formula	symmetry	method	result
(100)-oriented AuCs$_{2}$H$_{2}$ surface	#139	r2SCAN+rVV10	work function Φ 1.9 eV
Sc$_{4}$Cs$_{2}$O$_{7}$	#14	r2SCAN+rVV10	cell volume per atom 15 Å3/atom